Simulation summary

With r2SCAN, we obtain for La₆Mg₂₃P in Fm3̄m, No. 225 a reflectance at 450 nm of 56 %, a reflectance at 550 nm of 68 %, a reflectance at 633 nm of 71 % and a reflectance at 650 nm of 71 %.

Calculations on NdRhIn5 in P4/mmm with r2SCAN yield a reflectance at 450 nm of 58 %, a reflectance at 550 nm of 60 %, a reflectance at 633 nm of 58 % and a reflectance at 650 nm of 58 %.

Calculations on Nb₃Au in P4/mmm, No. 123 with r2SCAN yield a reflectance at 450 nm of 57 %, a reflectance at 550 nm of 59 %, a reflectance at 633 nm of 58 % and a reflectance at 650 nm of 60 %.

Calculations on Ba₂Ag₂Au₁₅ in R3̄m, No. 166 with r2SCAN yield a reflectance at 450 nm of 44 %, a reflectance at 550 nm of 64 %, a reflectance at 633 nm of 73 % and a reflectance at 650 nm of 73 %.